Computed values

amorphous InGaZnO4 (cooled at 270 K/ps), Ga atom (bonded to 4 O; 2.55 Å from the defect) at interstitial H (charge -1; as a hydroxyl; nearest metals Zn at 2.4 Å, Ga at 2.4 Å, Ga at 2.5 Å, In at 2.7 Å and Zn at 2.7 Å) by DFT-r2SCAN (remark: such values missed their lab check; a learned potential made the glass; the structure isn't a minimum in HSE06; it may ionize in a larger cell; metals trap two of the electrons, and in HSE06 such forms are almost never as stable as charge +1) -> C_Q(⁷¹Ga) 16.8 MHz, quadrupole asymmetry parameter η 0.64